DFT results

TlAsH4 in C2 by RPA@r2SCAN (remark: doubtful: it includes the strain energy of another functional's geometry) -> heat of formation 0.35 eV per atom
C21H12OSe2 in P2/c by rVV10 -> heat of formation -0.03 eV per atom
Cs2Au2SeS5 in C2 by BLYP -> heat of formation -0.63 eV per atom
UPdSn in P63/mmc by HSE06 -> heat of formation -0.80 eV per atom
Al3Te2 in R-3m by PBEsol -> heat of formation -0.08 eV per atom
CaAuAs in P-6m2 by r2SCAN+D3(BJ) (remark: doubtful: it includes the strain energy of another functional's geometry) -> heat of formation -0.96 eV per atom
LiPO2 in P21/m by MACE-MPA-0+D3(BJ) (machine-learned potential) -> heat of formation -1.91 eV per atom
V3Ta2Al in P4/mmm by TM -> heat of formation -0.08 eV per atom
B4Al3NAs6 in R3m by PBEsol -> heat of formation 0.19 eV per atom
Li2ThN2 in P-3m1 by PET-OMat-S (machine-learned potential) -> heat of formation -1.12 eV per atom
Mn3Pb in P4mm by r2SCAN -> heat of formation 0.13 eV per atom
Cs2InBr5 in P4/mmm by PET-OMat-S (machine-learned potential) -> heat of formation -1.51 eV per atom
HfTi2GeO8 in Cmmm by MS1 -> heat of formation -2.92 eV per atom
MgAu2Ga in Fm-3m by r2SCAN -> heat of formation -0.37 eV per atom
Hf3Nb2O10 in R-3m by PBEsol -> heat of formation -3.13 eV per atom
W6S3O in Amm2 by rVV10 -> heat of formation -0.22 eV per atom
Sr6SnO8 in Fm-3m by PBEsol+D3(BJ) -> heat of formation -2.74 eV per atom
Cs5AuO2S in P4/mmm by MACE-MPA-0 (machine-learned potential) -> heat of formation -1.03 eV per atom
KMnOSe in P4/nmm by r2SCAN+rVV10 (remark: not the ground state; doubtful: it includes the strain energy of another functional's geometry) -> heat of formation -1.04 eV per atom
TiRu2Al5 in Pmmm by rMS-RPBEl -> heat of formation -0.44 eV per atom
Ba2FeZnN in P4/mmm by r2SCAN (remark: not the ground state; doubtful) -> heat of formation -0.16 eV per atom
V2IrCo in R-3m by OFR2 (remark: not the ground state; doubtful: it includes the strain energy of another functional's geometry) -> heat of formation -0.21 eV per atom
SrTe3 in P-421m by HSE06 -> heat of formation -0.90 eV per atom
Sn2Ge3Se2Te3 in R-3m by r2SCAN -> heat of formation -0.13 eV per atom